First-principles data

Within r2SCAN+rVV10, Hf0.5Zr0.5O2:Ti (Pca2₁, Ti on 6.25% of cation sites) ((001) film, equibiaxial strain 0%, one SQS realization, cell contents Hf15Zr15Ti2O64) is found to have a mean Bader charge of Ti of 2.36 e, a mean Bader charge of Hf of 2.73 e, a mean Bader charge of Zr of 2.69 e and a mean Bader charge of O of -1.34 e.